Q: What does HSE06@PBE give for a (11-20)-oriented PbSnSSe surface (R3m, rhombohedral) (8.4 Å thick film)?
A: The conduction band minimum below the vacuum level is 3.34 eV.

Q: What does r2SCAN meta-GGA give for a (010)-oriented Te2GeO6 surface (P2_1/c, monoclinic) (10.3 Å thick film)?
A: The conduction band minimum below the vacuum level is 4.11 eV.

Task: estimate the PET-OMat-S (machine-learned potential) result for Sn4S5TeSe2 (Cm, monoclinic).
Answer: bulk elastic modulus 35 GPa

Task: estimate the r2SCAN meta-GGA result for CsTlCl3 (Fm-3m, cubic).
Answer: cell parameter a 11.16 Å, volumetric mass density 4.239 g/cm3, mean nearest-neighbour distance 2.912 Å and mean interatomic distance between cesium and its 12 nearest neighbouring atoms 3.950 Å

Q: What does DFT (PBEsol) give for a (110)-oriented PbSi5 surface (C2/m, monoclinic) (3.9 Å thick film)?
A: The mean nearest-neighbour distance is 2.428 Å, the slab thickness between the outermost nuclei is 3.538 Å and the minimum interatomic distance is 2.280 Å.

Q: What does DFT (PBEsol) give for a neutral phosphorus vacancy (VP) in Al3GaP4 (P-43m, cubic) (32-atom host supercell)?
A: The avg. 1NN radial relaxation around the defect (+ outward, − inward) is -0.208 Å and the maximum change in position of a host atom is 0.234 Å.

Task: estimate the DFT-LDA result for a (001)-oriented Mo surface (7.8 Å thick film).
Answer: electron work function 4.28 eV
Experimentally, it has a work function of 4.5 eV (single crystal, (001) face, thermionic emission).

Q: What does DFT-LDA give for Ti4PdPtNi2Si4 (Pm, monoclinic) (remark: doubtful: it includes the strain energy of another functional's geometry)?
A: The heat of formation is -0.94 eV atom⁻¹.

Task: estimate the DFT (PBEsol) result for a (10-10)-oriented film of ZnTe (with a thickness of about 11 Å).
Answer: cell parameter a 4.279 Å, unit-cell parameter b 7.043 Å, mean nearest-neighbour distance 2.582 Å and geometric thickness (center to center of the outermost atoms) 9.133 Å

Q: What does DFT (PBEsol) give for a (010)-oriented TaNbAsP surface (Imm2, orthorhombic) (6.8 Å thick film)?
A: The electron work function is 4.71 eV.

Q: What does DFT (PBE) give for a neutral aluminum vacancy (VAl) (site 2 of 4) in TiTaAl4 (Amm2, orthorhombic) (36 atoms per supercell, pure elements as reference) (remark: doubtful: it includes the strain energy of another functional's geometry)?
A: The formation energy E_f is 1.54 eV.

Task: estimate the DFT (PBEsol) result for Rh3Co2Ru7 (P-62m, hexagonal).
Answer: average volume per atom 12.9 Å³/atom